r2SCAN run on Ga dangling bond (two As and one O neighbours) near the interface of Al₂O₃ on Ga-terminated GaAs(001), 0.5 Å into the GaAs from interface 2, the lower cation-terminated (001) face of GaAs against Al2O3, total charge +1, reaction: Ga-H + H on an anion → bare Ga + H2 (remark: one path at one site in one model; not checked against measurements) finished: E(initial) − E(neutral DB) − E(H₂, gas) − E(hole at GaAs VBM) = -0.96 eV, transition state energy (E_TS) with respect to the isolated neutral DB, gaseous H₂ and a hole at the GaAs valence band edge = -0.18 eV, relative energy of the final state (zero = isolated neutral dangling bond + H₂ gas + hole at E_V of GaAs) = -0.46 eV